First-principles data

single bromine solute atom on a substitutional site 4.6 Å below the (100) surface of molybdenum; BEEF-vdW on rescaled rev-vdW-DF2 geometries (remark: the same calculation in rev-vdW-DF2 missed its lab check on pure metals); substitution energy ΔE_sub (Br source: HBr gas minus 0.5 H2, Mo sink: solid Mo) 4.27 eV
substitutional Cl at the Ta site 0.8 Å below the Si-terminated TaSi2(10-12) surface, Cl displaced from the lattice site after relaxation; RPBE on rescaled rev-vdW-DF2 geometries (remark: the same calculation in rev-vdW-DF2 missed its lab check on pure metals; metastable, as the impurity lies over 1 eV lower away from the site); substitution energy ΔE_sub (Cl source: HCl gas minus 0.5 H2, Ta sink: solid Ta) 2.28 eV; E_seg (vs. equivalent site 4.2 Å deep, negative when this site is preferred) -3.75 eV
substitutional Cu at the Si site 0.4 Å below the Sc-terminated ScSi(010) surface, axes c < a < b; rev-vdW-DF2 (remark: this method missed its lab check on pure metals); reaction energy ΔE for host + Cu(s) → Cu-substituted host + Si(s) 1.06 eV
Ru in place of one Ni atom 1.6 Å below the Ni/Si-terminated NiSi(010) surface, axes b < a < c; r²SCAN+rVV10 on rescaled rev-vdW-DF2 geometries (remark: the same calculation in rev-vdW-DF2 missed its lab check on pure metals); formation energy of substitutional Ru on the Ni site, referenced to solid Ru and ferromagnetic solid Ni 0.03 eV; E_seg (vs. equivalent site 5.0 Å deep, negative when this site is preferred) -0.02 eV
Mo in place of one Si atom in the top plane of the Si-terminated C49-TiSi2(021) surface, axes a < c < b; rev-vdW-DF2 (remark: this method missed its lab check on pure metals; the real surface would probably be partly covered by its own adatoms; metastable, as the impurity lies lower away from the site); reaction energy ΔE for host + Mo(s) → Mo-substituted host + Si(s) 2.02 eV; E_seg (vs. equivalent site 5.4 Å deep, negative when this site is preferred) 0.50 eV
single S_Si defect 0.4 Å beneath the Si-terminated NbSi2(10-12) surface; BEEF-vdW on rescaled rev-vdW-DF2 geometries (remark: the same calculation in rev-vdW-DF2 missed its lab check on pure metals); substitution energy of S for Si (S referenced to gas-phase H2S minus H2, Si to solid Si) -1.25 eV; E_seg (vs. equivalent site 4.1 Å deep, negative when this site is preferred) -1.83 eV
O in place of one Si atom 3.2 Å below the Si-terminated Mo3Si(110) surface, O relaxes off the site; RPBE on rescaled rev-vdW-DF2 geometries (remark: the same calculation in rev-vdW-DF2 missed its lab check on pure metals); substitution energy of O for Si (O referenced to gas-phase H2O minus H2, Si to solid Si) 4.32 eV
single Zr_Si defect 1.5 Å beneath the Si-terminated CoSi2(111) surface; RPBE on rescaled rev-vdW-DF2 geometries (remark: the same calculation in rev-vdW-DF2 missed its lab check on pure metals; the thin clean slab is slightly more stable with its upper planes slid); reaction energy ΔE for host + Zr(s) → Zr-substituted host + Si(s) 0.50 eV; E_seg (vs. equivalent site 6.1 Å deep, negative when this site is preferred) 0.00 eV
single Br_Al defect 1.1 Å beneath the Al-terminated Al3Ta(110) surface, Br displaced from the lattice site after relaxation; rev-vdW-DF2 (remark: this method missed its lab check on pure metals; metastable, as the impurity lies lower away from the site); substitution energy ΔE_sub (Br source: HBr gas minus 0.5 H2, Al sink: solid Al) 1.72 eV; E_seg (vs. equivalent site 4.0 Å deep, negative when this site is preferred) -2.02 eV
single Al_Si defect 4.5 Å beneath the Si-terminated IrSi(011) surface, indexed with b < a < c; RPBE on rescaled rev-vdW-DF2 geometries (remark: the same calculation in rev-vdW-DF2 missed its lab check on pure metals); reaction energy ΔE for host + Al(s) → Al-substituted host + Si(s) 0.28 eV
Ge in place of one Si atom in the top plane of the Co/Si-terminated CoSi(100) surface; r²SCAN+rVV10 on rescaled rev-vdW-DF2 geometries (remark: the same calculation in rev-vdW-DF2 missed its lab check on pure metals; the slab may have a lower magnetic state; the clean slab may be magnetic); reaction energy ΔE for host + Ge(s) → Ge-substituted host + Si(s) 0.28 eV
S_Ni in FM Ni(100) (site depth 3.4 Å); BEEF-vdW on rescaled rev-vdW-DF2 geometries (remark: the same calculation in rev-vdW-DF2 missed its lab check on pure metals); substitutional incorporation energy of S from H2S gas, with H2 released and the displaced Ni placed in ferromagnetic solid Ni 0.56 eV; E_seg (vs. equivalent site 5.2 Å deep, negative when this site is preferred) 0.01 eV
single magnesium solute atom on a substitutional site 4.6 Å below the (100) surface of tungsten; RPBE on rescaled rev-vdW-DF2 geometries (remark: the same calculation in rev-vdW-DF2 missed its lab check on pure metals); reaction energy ΔE for host + Mg(s) → Mg-substituted host + W(s) 1.66 eV
single iodine solute atom on a substitutional site 4.6 Å below the (10-10) surface of ruthenium; BEEF-vdW on rescaled rev-vdW-DF2 geometries (remark: the same calculation in rev-vdW-DF2 missed its lab check on pure metals); substitution energy ΔE_sub (I source: HI gas minus 0.5 H2, Ru sink: solid Ru) 3.73 eV
Mn in place of one Ir atom 4.6 Å below the stepped Ir(211) surface; r²SCAN+rVV10 on rescaled rev-vdW-DF2 geometries (remark: the same calculation in rev-vdW-DF2 missed its lab check on pure metals); substitutional defect formation energy E_f (μ_Mn from the isolated atom, μ_Ir from the elemental solid) -4.28 eV
Al substituting for one Si atom at a depth of 0.7 Å in Si/Ti-terminated TiSi(210), axes b < c < a; RPBE on rescaled rev-vdW-DF2 geometries (remark: the same calculation in rev-vdW-DF2 missed its lab check on pure metals); reaction energy ΔE for host + Al(s) → Al-substituted host + Si(s) 1.00 eV; E_seg (vs. equivalent site 5.0 Å deep, negative when this site is preferred) 0.11 eV